Simulation summary

Crystal, Space group, Method, Result
YAuO2 (yttrium gold oxide), R-3m, HSE, calculated minimum direct band gap 3.61 eV; calculated band gap including spin-orbit coupling 3.33 eV
BaZn2Si2, I4/mmm, r²SCAN, cell volume per atom 20.4 Å3/atom
Zr2Ti3N6 (zirconium titanium nitride), C2/m, r²SCAN, calculated VBM–CBM gap 0.00 eV
Mg3NF3, Pm-3m, HSE, calculated VBM–CBM gap 5.41 eV